Formula; Space group; Theory; Result
Au1 O2 Rb5 Te1; P4/mmm; r2SCAN; "isotropic shear modulus μ (Hill approximation) 10.31 GPa; Young's modulus E in the Hill approximation 26.81 GPa; elastic stiffness coefficient c11 40.57 GPa; elastic stiffness coefficient c12 8.44 GPa; elastic stiffness coefficient c13 13.48 GPa; elastic stiffness coefficient c33 52.04 GPa"
In1 N3 Sc2; I4/mmm; PET-OMat-S+D3(BJ) (machine-learned potential); "isotropic shear modulus μ (Hill approximation) 126.4 GPa; Young's modulus E in the Hill approximation 310.0 GPa; Poisson's ratio νH in the Hill approximation 0.226; polycrystalline P-wave velocity 7.837 km s⁻¹; transverse elastic wave velocity in the polycrystal 4.662 km s⁻¹; elastic Debye temperature θD 676.2 K"